Calculated properties

With SevenNet-l3i5 (machine-learned potential), we obtain for Fe₄CoZn₅ intermetallic (P4/mmm) an arithmetic mean of the Voigt and Reuss shear moduli of 50.86 GPa, an E_Hill of 137.7 GPa, an elastic stiffness constant C11 of 246.2 GPa, an elastic stiffness constant C12 of 120.8 GPa, an elastic stiffness constant C13 of 119.5 GPa and an elastic stiffness constant C33 of 206.2 GPa.
With hybrid DFT (HSE06), we obtain for NbCo₂ intermetallic (P6₃/mmc) ((101̄0) in-plane biaxial strain of -1.5%) (remark: doubtful: the reference from which the result counts may be unsound) a strain-induced change in total energy of -8.518 meV per atom and an average of the two in-plane principal stresses (tension taken as positive) of 2.492 GPa.
With B1WC, we obtain for Ba2 Se3 Sr2 Te1 (I4/mmm) (at 2 GPa) a computed E_gap of 2.57 eV.
With DFT (r2SCAN), we obtain for Ir₂AgRu₄ intermetallic (Imm2) (at 6 GPa) an a of 2.696 Å, a unit-cell edge length b of 3.792 Å, a c lattice constant of 19.13 Å, a volumetric mass density of 15.22 g cm⁻³, an average nearest-neighbor distance of 2.643 Å and a shortest Ag–neighbor distance in the first coordination shell of 2.696 Å.